DFT results

Compound; System; Functional; Cobalt–boron distance for the 4 closest boron neighbors [Å]; Stretching force constant between cobalt and each of its 4 nearest boron atoms [eV/Å²]; Cobalt–arsenic distance for the 6 closest arsenic neighbors [Å]; Stretching force constant between cobalt and each of its 6 nearest arsenic atoms [eV/Å²]
cubic boron arsenide; Co_{i} center, charge state +1, 2 unpaired electrons; r2SCAN meta-GGA; 2.13; 3.3; 2.48; 4.2